Computed values

crystal & system & functional & remark & average Al bond length [angstrom] & d_min of Al bonds [angstrom] & effective coordination number (ECN) of aluminum & maximum displacement d_max of Al from its ideal site [angstrom] & average Ti bond length [angstrom] & d_min of Ti bonds [angstrom] \\
\hline
rutile-structured TiO2 with 1 aluminum substituted for titanium and 1 interstitially incorporated hydrogen per 8 formula units & lowest-energy arrangement considered, (101) film with in-plane lattice parameters fixed to those of RuO2, SG P1 & r2SCAN+rVV10 & not checked against measurements; for one orientation of the dopants & 1.909 & 1.891 & 6 & 0.02 & 1.941 & 1.834 \\